Simulation summary

crystal  case  method  iPrCp-Mo-iPrCp angle [degrees]
gaseous Mo(iPrCp)2H2  name: dihydridobis(isopropylcyclopentadienyl)molybdenum  ωB97X-D3(BJ)  152